First-principles data

Cr2Os2O11 (R-3m) by r²SCAN+U+rVV10 → G-modulus 42 GPa, E 101 GPa
LuMnAl2 (Cmcm) by DFT-r2SCAN → G-modulus 61 GPa, E 147 GPa